DFT results

bare monoclinic HfO2(-111), ligand transfer O* + TiF4 → O-TiF3* + F*, which hands F to a top Hf atom (originally bonded to 6 O), 1.31 nm² cell by r²SCAN+rVV10 => transition-state Bader charge of the reacting Hf atom 2.77 e, transition-state Bader charge of the reacting O atom -1.19 e, transition-state Bader charge of the reacting Ti atom 2.40 e, transition-state Bader charge of the reacting F atom -0.74 e